Computed values

Compound  Symmetry  Functional  Bulk modulus B [GPa]
ZrNiSi2  Pmn21  PET-OMat-S (machine-learned potential)  139